crystal & space group & theory & volume per atom [A^3/atom] \\
\hline
monoclinic NiAu5In4 & C2/m & TM & 19.8 \\